1. rhombohedral Sr6Ga5N (01-15) surface (R-3c): r2SCAN surface energy 0.7 J/m²
2. Ca7NiSc16Se32 (C2/m): HSEsol theoretical band gap 1.3 eV
3. orthorhombic Y2NiIn2Sn4 (010) surface (Cmmm): RPBE adsorption energy of H by RPBE 0.03 eV, adsorption energy of OH by RPBE -1.41 eV, adsorption energy of H less that of OH by RPBE 1.43 eV
4. ordered inverse spinel MgGa2O4 (100) surface (P4122): r2SCAN surface energy 1.7 J/m²
5. CdInSbTe (R3m), (01-18) surface: r2SCAN+rVV10 surface energy 0.5 J/m²
6. orthorhombic Y2Co5B4 (133) surface (Fmmm): r2SCAN surface energy 2.3 J/m²
7. luzonite-type In3GaAs4 (P-43m): the study of doping limits (r2SCAN, against HSE06's band edges) n-type doping limit below the conduction-band bottom -1.06 eV, p-type doping limit above the valence-band top -0.55 eV
8. Ca3Cu2Al7 (R-3m): r2SCAN formation energy -0.4 eV per atom
9. ZnAl10O16 (R3m): HSE06 theoretical band gap 6.4 eV
10. monoclinic Ag2NiF4 (100) surface (P21/c): the study of adsorption in HSE06 (starting from r2SCAN's structures) adsorption energy of H2O by HSE06 -0.55 eV
11. orthorhombic Sr2Cr2F10·H2O (Cmce): r2SCAN+U (on a learned potential's structures, which DFT didn't relax again where its forces were small, with any size correction from that potential's own relaxations) (remark: here with no correction for the supercell's size) migration barrier for F by vacancies along the easiest path 0.734 eV
12. cubic Mn (Im-3m): r2SCAN formation energy 0.0 eV per atom; vs observed: Mn (β, P4332): formation enthalpy = 0.021 eV/atom (298 K)
13. La2Mn3FeSi4 (P-4m2): r2SCAN magnetic moment 0.3 μB per atom
14. Gd7Ni2Te2 (Imm2), (011) surface: r2SCAN (remark: on the first side of (011), next to Gd) barrier to splitting adsorbed H2 in r2SCAN 0.04 eV, transition-state energy for splitting H2 in r2SCAN -0.07 eV
15. orthorhombic TlCdHfF7 (Cmcm): PBE0 theoretical least direct gap 7.15 eV, density 6.36 g/cm³
16. orthorhombic WAlB (Cmcm): r2SCAN theoretical band gap 0.0 eV
17. orthorhombic Y4BiSe2 (Cmcm): r2SCAN+rVV10 shear modulus 29 GPa, Young's modulus 76 GPa
18. tetragonal Nb5V2 (103) surface (I4/mmm): r2SCAN work function 4.0 eV
19. β-CdP2, point defect Fe_i: r2SCAN volume that one added Fe atom takes up 25.3 Å³, change of the cell's net moment with one Fe atom added 2 μB
20. hexagonal RbNaHg4 (P6/mmm): r2SCAN+rVV10 formation energy -0.3 eV per atom
21. tetragonal Bi2OTe2 (P4/nmm): HSE06+D3 formation energy -0.5 eV per atom
22. eta-carbide Mo3Mn3C: r2SCAN shear modulus 125 GPa, Young's modulus 305 GPa
23. Al8C3N4 (R-3m): r2SCAN magnetic moment 0.0 μB per atom
24. rhombohedral HfZr3O (R-3): r2SCAN shear modulus 66 GPa, Young's modulus 170 GPa